{"compound": "pristine Cu(111)", "system": "O atom (bonded to C and Sn) of intact adsorbed Sn(OMe)4, areal coverage of 1.14 per square nanometer", "method": "r2SCAN+rVV10", "remark": "partly dissociated, with a bond stretched by over 18%", "oxygen–carbon bond length [Å]": 1.42, "oxygen–tin bond length [Å]": 1.98, "height above the topmost non-hydrogen atom of the adsorbate-free surface [Å]": 4.2}
{"compound": "amine-functionalized monoclinic HfO₂(001) bearing 3.8 bridging NH₂ and 3.8 bridging OH groups per square nanometer", "system": "O atom (in C6O6W; bonded to C; 4.7 Å above the adsorbate-free surface's top heavy atom) of reacted W(CO)6 (turned into C6H2NO6W (with NH2 from the slab, on Hf)), areal coverage of 0.95 per square nanometer", "method": "r2SCAN+rVV10", "remark": "the surface is metastable, as it has a lower form; other products may be lower", "oxygen–carbon bond length [Å]": 1.15}
{"compound": "hydroxylated hexagonal (wurtzite) ZnO(10-10) with terminal OH at 3.0, bridging OH at 3.0 and H₂O at 3.0 per nm²", "system": "O atom (in C5HF6O2; bonded to C) of reacted hexafluoroacetylacetone (enol) (split into C5HF6O2 (on Zn) and H (on O)), areal coverage of 0.75 per square nanometer", "method": "r2SCAN+rVV10", "remark": "other products may be lower", "oxygen–carbon bond length [Å]": 1.24, "height above the topmost non-hydrogen atom of the adsorbate-free surface [Å]": 0.2}
{"compound": "clean bixbyite Y₂O₃(111) surface", "system": "O atom (in C5H7O2; bonded to C, and to Y of the surface) of reacted acetylacetone (enol) (split into C5H7O2 (on Y) and H (on O)), areal coverage of 0.52 per square nanometer", "method": "r2SCAN+rVV10", "remark": "other products may be lower", "oxygen–carbon bond length [Å]": 1.26, "length of the O-Y bond to the substrate [Å]": 2.42, "height above the topmost non-hydrogen atom of the adsorbate-free surface [Å]": 0.7}
{"compound": "Ru(0001), with a quarter layer of O in hcp hollows (2×2)", "system": "O atom (bonded to C and Si) of intact adsorbed Si(nPr)(OMe)3, coverage 0.57 per nm²", "method": "r2SCAN+rVV10", "oxygen–carbon bond length [Å]": 1.43, "oxygen–silicon bond length [Å]": 1.62, "height above the topmost non-hydrogen atom of the adsorbate-free surface [Å]": 3.4}
{"compound": "carbon", "space_group": "Fd-3m", "system": "defect pair of substitutional Al and substitutional O, q = -2, point group C1", "method": "r²SCAN", "oxygen–carbon bond distance in the defect center [Å]": 1.285, "net spin magnetic moment [μB]": 1}